1. rock salt GaN with Mg on 33.3% of the cation sites and Nb on 16.7% of the cation sites, stress-free, one quasi-random Ga24Mg16Nb8N48 cell: r2SCAN+rVV10 cell volume normalized per cation site 19.90 Å^3